Task: estimate the perturbation theory (r²SCAN) result for Sn4Se3S in Pm, No. 6 (temperature: 600, bands: hse06, carriers: holes, doping: 19).
Answer: electronic permittivity, as AMSET was given it 14.4

Q: What does perturbation theory (r²SCAN) give for Cu2BeGeTe4 in I-4, No. 82?
A: The electronic permittivity, as AMSET was given it is 14.0.

Task: estimate the perturbation theory (r²SCAN) result for In4S3 in Pnnm, No. 58 (temperature: 900, bands: hse06, carriers: holes, doping: 19).
Answer: electronic permittivity, as AMSET was given it 9.9

Q: What does perturbation theory (r²SCAN) give for Ge3Ir2Te3 in R-3, No. 148 (temperature: 300, bands: hse06, carriers: holes, doping: 19)?
A: The electronic permittivity, as AMSET was given it is 17.6.

Task: estimate the perturbation theory (r²SCAN) result for TaRe5Te8 in P1, No. 1 (temperature: 600, bands: hse06, carriers: holes, doping: 19).
Answer: electronic permittivity, as AMSET was given it 15.8

Task: estimate the perturbation theory (r²SCAN) result for TlTaS3 in Pnma, No. 62 (temperature: 600, bands: hse06, carriers: electrons, doping: 19).
Answer: electronic permittivity, as AMSET was given it 10.0

Task: estimate the perturbation theory (r²SCAN) result for Th3As4 in I-43d (temperature: 600, bands: hse06, carriers: electrons, doping: 19).
Answer: electronic permittivity, as AMSET was given it 19.8

Q: What does perturbation theory (r²SCAN) give for AgAuInAlTe4 in I-4 (temperature: 300, bands: hse06, carriers: electrons, doping: 19)?
A: The electronic permittivity, as AMSET was given it is 10.4.

Task: estimate the perturbation theory (r²SCAN) result for sulvanite-type copper vanadium telluride in P-43m, No. 215 (temperature: 300, bands: hse06, carriers: electrons, doping: 19).
Answer: electronic permittivity, as AMSET was given it 10.7

Q: What does perturbation theory (r²SCAN) give for Ag2CdTiTe4 in I-42m, No. 121 (temperature: 300, bands: hse06, carriers: holes, doping: 19)?
A: The electronic permittivity, as AMSET was given it is 10.2.

Q: What does perturbation theory (r²SCAN) give for ZnGa2GeO6 in R3 (temperature: 300, bands: hse06, carriers: electrons, doping: 19)?
A: The electronic permittivity, as AMSET was given it is 4.1.

Task: estimate the perturbation theory (r²SCAN) result for Li6SnGeSb6Te14 in R3 (temperature: 600, bands: hse06, carriers: electrons, doping: 19).
Answer: electronic permittivity, as AMSET was given it 22.0

Q: What does perturbation theory (r²SCAN) give for Cu2CdSiTe2S2 in C2, No. 5?
A: The electronic permittivity, as AMSET was given it is 8.7.

Q: What does perturbation theory (r²SCAN) give for InAlP2 in I-42d, No. 122 (temperature: 300, bands: hse06, carriers: electrons, doping: 19)?
A: The electronic permittivity, as AMSET was given it is 8.3.

Q: What does perturbation theory (r²SCAN) give for alpha-tin(II) sulfide (temperature: 600, bands: hse06, carriers: holes, doping: 19)?
A: The electronic permittivity, as AMSET was given it is 12.4.

Task: estimate the perturbation theory (r²SCAN) result for KBaYMoO6 in F-43m (temperature: 900, bands: hse06, carriers: electrons, doping: 19).
Answer: electronic permittivity, as AMSET was given it 4.6